Calculated properties

crystal	symmetry	system	method	result
Ta<sub>2</sub>Co<sub>2</sub>AlSb	I-42d	-	SevenNet-l3i5 (machine-learned potential)	volume 17 Å³ per atom
WHfS<sub>4</sub>	C2/m	-	r²SCAN+rVV10	mean distance from S to its 3 nearest neighbours 2.477 Å
Ta<sub>2</sub>WMo<sub>3</sub>N<sub>4</sub>(110) slab	P4mm	d<sub>slab</sub> = 6.4 Å	r2SCAN	surface energy 2.3 J/m²
KTlS(100) slab	P2<sub>1</sub>/m	d<sub>slab</sub> = 16.7 Å	r2SCAN	ionization potential 3.5 eV